First-principles data

PET-OMAD-S (machine-learned potential) predicts that Ba4Co4SiGe3 [I4mm] (+1% biaxial strain in the (001) plane) has a cell volume per atom of 26.5 Å³/atom.